First-principles data

## the aqueous oxidation of the Si-Si bond of SiH2(OH)-Si(SiH3)2GeH3 (a cluster model of SiGe) by peracetic acid, 3 further explicit waters, etchant at 1 mol/L, multistep oxidation
PBE0-D3(BJ)/SMD//B3LYP-D4 results
remark: this method missed its lab check; the change with temperature is unreliable
common logarithm of the transition-state theory (TST) rate per bond per second in 1 molar etchant at 80 °C: -0.8

## HF2⁻-induced splitting of In(OH)F(H2O)-NHIn(OH)2(H2O) (InN model cluster) at its In–N bond under aqueous conditions, 3 additional explicit H₂O, etchant at 1 mol L⁻¹, path starting with binding of the new group at the metal center
LC-ωPBE-D3(BJ)/SMD//B3LYP-D4 results
remark: this method missed its lab check; the change with temperature is unreliable; the metal has fewer neighbors than in many solids, so may react far more easily than its film; the metal may hold too few waters; ωB97M-V's barriers on metals are below measured ones; forms with a further bridge, which can be much lower, were left out
common logarithm of the transition-state theory (TST) rate per bond per second in 1 molar etchant at 80 °C: 1.9